DFT results

crystal & symmetry & functional & remark & magnetization M [μ_B/atom] \\
\hline
HfVGe & I4/mmm & r²SCAN & - & 0.00 \\
Y$_6$SbP$_4$ & Cmcm & r²SCAN+rVV10 & the magnetic order is undecided & 0.06 \\
YNiB$_4$ & I4/mmm & r²SCAN & - & 0.00 \\
CaGdO2 & R-3m & r²SCAN & - & 0.00 \\
Ir$_2$AuBe$_3$ & P4/mmm & r²SCAN & - & 0.00 \\
SrCaAg & P2$_1$/c & r²SCAN & - & 0.00 \\
HgInPSe & R3m & r²SCAN & - & 0.00 \\
ordered Mg$_{0.5}$Hg$_{0.5}$Te & R3m & r²SCAN+rVV10 & - & 0.00 \\
SrCo$_2$(PO$_4$)$_2$ & P-3 & r²SCAN+U & - & 0.00 \\
filled skutterudite CeRu₄As₁₂ & - & r²SCAN & - & 0.00 \\
KCdZn2(BO3)2F & P-31c & r²SCAN+rVV10 & - & 0.00 \\
ZnAuGaSe$_3$ & Cm & r²SCAN+rVV10 & - & 0.00 \\
K2Cu9CdV6O26 & Pm & r²SCAN+U & the magnetic order is undecided & 0.02 \\
Cr$_3$RhN & Pm-3m & r²SCAN+rVV10 & - & 0.00 \\
BaAlGe & P-6m2 & r²SCAN & - & 0.00 \\
Sc$_2$MgO & P6$_3$/mmc & r²SCAN+rVV10 & - & 0.00 \\